Calculated properties

Crystal & Space group & System & Method & Remark & Minimum eigenvalue of ΔP$_{ij}$ = P$_{ij}$(saddle) − ⟨P$_{ij}$(ground state)⟩, averaged over orientations, P being the elastic dipole tensor (positive for expansion) [eV] & Intermediate principal value of the saddle-point elastic dipole tensor relative to the orientation-averaged ground state (positive = expansive) [eV] & max. principal value of the migration dipole tensor, transition state minus orientational average of the ground state (> 0 for expansion) [eV] \\
\hline
beta-Ga$_{2}$O$_{3}$ & - & $\mathrm{Pd_{i}}$ migration, path: the lowest for long-range travel along one line, charge +2 & DFT (PBEsol) & a rival form or path lies close; not checked against measurements & -4.6 & 2.2 & 10.0 \\
monoclinic ZrO2 & P21/c & Ge migration by the interstitial mechanism, path: the lowest for long-range travel within one plane, charge +4 & DFT (PBEsol) & a rival form or path lies close; not checked against measurements & -13.9 & 10.3 & 16.7 \\
Ru & - & ruthenium vacancy diffusion, path: a nearest-neighbour hop in the basal plane & r2SCAN meta-GGA & the same calculation in PBEsol missed its lab check & 1.5 & 6.9 & 10.3 \\
β-Si$_{3}$N$_{4}$ & - & $\mathrm{In_{i}}$ migration, path: the lowest for long-range travel along one line, charge +1 & r2SCAN meta-GGA & not checked against measurements & -0.4 & 0.2 & 0.2 \\
sapphire (Al$_{2}$O$_{3}$) & - & $\mathrm{S_{i}}$ migration, path: the lowest for long-range travel, charge +2 & HSE06 hybrid DFT & a rival form or path lies close; not checked against measurements & -9.4 & -1.1 & 25.3 \\
4H-SiC & - & $\mathrm{Sn_{i}}$ migration, path: the lowest for long-range travel within one plane, charge +2 & HSE06 hybrid DFT & a rival form or path lies close; not checked against measurements & -9.9 & -2.6 & 22.0 \\
anatase (TiO$_{2}$) & - & vacancy-assisted diffusion of substitutional tungsten on titanium sites, path: the lowest for long-range travel along one line, charge -2 & HSE06 hybrid DFT & not checked against measurements & -7.3 & -7.3 & 12.2 \\
hexagonal close-packed Ti & - & vacancy-assisted diffusion of substitutional zirconium on titanium sites, path: the lowest for long-range travel & r2SCAN meta-GGA & a rival form or path lies close; the same calculation in PBEsol missed its lab check & -3.5 & -2.1 & 6.1 \\
Nb & - & vacancy-assisted diffusion of substitutional tungsten on niobium sites, path: the lowest for long-range travel & r2SCAN meta-GGA & a rival form or path lies close; an unconfirmed saddle; the same calculation in PBEsol missed its lab check & -6.0 & 2.1 & 2.1 \\
Ge & - & $\mathrm{Ar_{i}}$ migration, path: the lowest for long-range travel, charge 0 & r2SCAN meta-GGA & this method missed its lab check & -12.2 & 7.9 & 7.9 \\
rock-salt TiN & Fm-3m & B migration by the interstitial mechanism, path: the lowest for long-range travel & DFT (PBEsol) & a rival form or path lies close; not checked against measurements & -3.7 & -1.9 & 16.5 \\
fluorite-type CoSi$_{2}$ & Fm$\bar{3}$m & vacancy-assisted diffusion of substitutional gold on cobalt sites, path: the lowest for long-range travel & DFT (PBEsol) & not checked against measurements & 2.0 & 4.7 & 9.0 \\
AlN & - & $\mathrm{Mn_{i}}$ migration, path: the lowest for long-range travel within one plane, charge +2 & DFT (PBEsol) & the supercell may bias an open shell's anisotropy; not checked against measurements & -1.6 & -0.9 & 10.3 \\
wurtzite GaN & P63mc & Y migration by the vacancy mechanism, path: the lowest for long-range travel within one plane, on Ga's site, paired with a vacancy of Ga, charge -3 & r2SCAN meta-GGA & a rival form or path lies close; not checked against measurements & -4.1 & 7.1 & 11.8 \\
Mo & - & $\mathrm{B_{i}}$ migration, path: the lowest for long-range travel & RPBE & the same calculation in PBEsol missed its lab check & -9.9 & 6.5 & 6.5 \\
ordered Hf$_{0.5}$Zr$_{0.5}$O$_{2}$ & Pc & $\mathrm{Zn_{i}}$ migration, an ordered alloy, path: the lowest for long-range travel along one line, charge +2 & r2SCAN meta-GGA & a rival form or path lies close; not checked against measurements & -8.3 & 3.5 & 9.2 \\
Au & - & vacancy-assisted diffusion of substitutional germanium on gold sites, path: the lowest for long-range travel & r2SCAN meta-GGA & a rival form or path lies close; the same calculation in PBEsol missed its lab check & 0.7 & 0.8 & 4.8 \\
HfSiO$_{4}$ & I4$_{1}$/amd & $\mathrm{Na_{i}}$ migration, path: the lowest for long-range travel along one line, charge +1 & HSE06 hybrid DFT & not checked against measurements & -1.5 & 1.3 & 2.2 \\
bixbyite In$_{2}$O$_{3}$ & Ia$\bar{3}$ & vacancy-assisted diffusion of substitutional magnesium on indium sites, path: the lowest for long-range travel, charge -4 & r2SCAN meta-GGA & the pair may not be bound; a rival form or path lies close; not checked against measurements & -3.9 & 0.2 & 12.5 \\
Rh & - & vacancy-assisted diffusion of substitutional tungsten on rhodium sites, path: the lowest for long-range travel & DFT (PBEsol) & a rival form or path lies close; this method missed its lab check & -1.3 & 0.1 & 11.9 \\
InGaZnO4 & P2/m & Li migration by the interstitial mechanism, with its cations ordered, path: the lowest for long-range travel along one line, charge +1 & r2SCAN meta-GGA & a rival form or path lies close; not checked against measurements & -1.4 & 3.8 & 5.6 \\
monoclinic HfO$_{2}$ & P2$_{1}$/c & $\mathrm{Br_{i}}$ migration, path: the lowest for long-range travel within one plane, charge +1 & r2SCAN meta-GGA & a rival form or path lies close; not checked against measurements & -8.8 & 11.1 & 25.9 \\
Ag & - & $\mathrm{O_{i}}$ migration, path: the lowest for long-range travel & r2SCAN meta-GGA & a doubtful electronic state; the same calculation in PBEsol missed its lab check & -3.6 & 4.5 & 4.5 \\
Si & - & vacancy-assisted diffusion of substitutional carbon on silicon sites, path: the lowest for long-range travel, charge 0 & HSE06 hybrid DFT & a change of spin could lower the barrier; a rival form or path lies close; the same calculation in r2SCAN missed its lab check & -5.3 & -3.2 & 14.0 \\
wurtzite ZnO & P63mc & Mg migration by the vacancy mechanism, path: the lowest for long-range travel within one plane, on Zn's site, paired with a vacancy of Zn, charge -2 & DFT (PBEsol) & a rival form or path lies close; not checked against measurements & -4.6 & 0.3 & 2.0 \\
hcp Co & P6$_{3}$/mmc & vacancy-assisted diffusion of substitutional zinc on cobalt sites, path: the lowest for long-range travel within one plane & RPBE & a rival form or path lies close; this method missed its lab check & -1.2 & -0.5 & 8.0 \\
AlAs & - & $\mathrm{N_{i}}$ migration, path: the lowest for long-range travel, charge -1 & r2SCAN meta-GGA & not checked against measurements & -6.7 & -1.8 & 4.1 \\
C & Fd-3m & Co migration by the interstitial mechanism, path: the lowest for long-range travel, charge 0 & r2SCAN meta-GGA & a rival form or path lies close; this method missed its lab check & -26.1 & -2.9 & 23.5 \\
MgO & - & $\mathrm{Li_{i}}$ migration, path: the lowest for long-range travel, charge +1 & r2SCAN meta-GGA & not checked against measurements & -7.1 & 6.8 & 11.8 \\
theta-TaN & P$\bar{6}$m2 & vacancy-assisted diffusion of substitutional indium on tantalum sites, path: the lowest for long-range travel within one plane & r2SCAN meta-GGA & a rival form or path lies close; not checked against measurements & -3.9 & 2.2 & 12.9 \\
zinc blende Si$_{0.5}$Ge$_{0.5}$ & - & $\mathrm{F_{i}}$ migration, an ordered alloy, path: the lowest for long-range travel, charge -1 & HSE06 hybrid DFT & not checked against measurements & -6.2 & -0.9 & 8.8 \\